We ran r²SCAN on triclinic CoRhW2 in P1 (P1 ordering, 67% unlike pairs) and found that its density of states within about 0.4 eV of the Fermi energy is 0.785 states/eV per atom.
When hexagonal MnN3Sr3 in P63/m (ferromagnetic) is calculated with GGA-PBEsol, the density of states within about 0.4 eV of the Fermi energy is 0.468 states/eV per atom, the spin polarization near E_F is 54.26 % and the largest on-site spin moment is 0.988 μ_B.
When monoclinic MoNb2S8 in C2/m is calculated with WC, the density of states within about 0.4 eV of the Fermi energy is 0.529 states/eV per atom.
We ran GGA-PBEsol on orthorhombic AgAu3Bi2In2 in Pmmm and found that its density of states within about 0.4 eV of the Fermi energy is 0.404 states/eV per atom.
We ran optPBE-vdW on monoclinic CdCu2Pt4Sc8Zn in P2/m (biaxially strained by -0.8% in the (001) plane) and found that its density of states within about 0.4 eV of the Fermi energy is 0.679 states/eV per atom.
We ran SCAN+rVV10 on trigonal S5Te3V3Zr in P3m1 and found that its density of states within about 0.4 eV of the Fermi energy is 0.394 states/eV per atom, its spin polarization near E_F is 25.23 % and its largest on-site spin moment is 1.253 μ_B.
We ran LDA (VWN) on rhombohedral LaMg2Ni9 in R-3m and found that its density of states within about 0.4 eV of the Fermi energy is 1.098 states/eV per atom.
We ran GGA-PBEsol on orthorhombic Ag5GaMn2 in Pbam (remark: not the ground state) and found that its density of states within about 0.4 eV of the Fermi energy is 0.606 states/eV per atom, its spin polarization near E_F is -55.66 %, its polycrystalline shear modulus in the Voigt-Reuss-Hill approximation is 32.13 GPa, its Young's modulus (Voigt–Reuss–Hill average) is 87.83 GPa, its largest on-site spin moment is 3.927 μ_B and its isotropic Poisson ratio (VRH) is 0.367.
We ran r²SCAN+SOC on CrAu2 in I4/mmm and found that its density of states within about 0.4 eV of the Fermi energy is 0.514 states/eV per atom, its largest on-site spin moment is 3.711 μ_B and its largest absolute orbital contribution to an atom's magnetic moment is 0.036 μ_B.
We ran HSE on PuPt3 in P4/mmm (remark: not the ground state) and found that its density of states within about 0.4 eV of the Fermi energy is 0.598 states/eV per atom and its largest on-site spin moment is 4.198 μ_B.
When monoclinic AlBi4InSe8 in P2/m (uniaxial strain ε = +2% along [100]) is calculated with r²SCAN-L, the density of states within about 0.4 eV of the Fermi energy is 0.373 states/eV per atom.
We ran r²SCAN+D3(BJ) on As8Te3 in R-3m and found that its density of states within about 0.4 eV of the Fermi energy is 0.181 states/eV per atom.
We ran r²SCAN on Ag3ZrSe4 in Fmm2 and found that its density of states within about 0.4 eV of the Fermi energy is 0.630 states/eV per atom.
When Mn4Co8Sn3Si in R-3m (on the lattice of Mn4Co8Ge3Si) is calculated with r²SCAN, the density of states within about 0.4 eV of the Fermi energy is 0.298 states/eV per atom, the spin polarization near E_F is 70.15 % and the largest on-site spin moment is 3.265 μ_B.
We ran r²SCAN+D3(BJ) on rhombohedral HfS6TaV in R-3 (R-3 ordering, 0% unlike pairs) and found that its density of states within about 0.4 eV of the Fermi energy is 0.415 states/eV per atom, its spin polarization near E_F is 62.32 %, its largest on-site spin moment is 1.583 μ_B and its energy relative to the ordered R3 structure is 23.44 meV per atom.
We ran HSE on V3Ru2 in C2/c (on the lattice of V3Co2) and found that its density of states within about 0.4 eV of the Fermi energy is 0.655 states/eV per atom.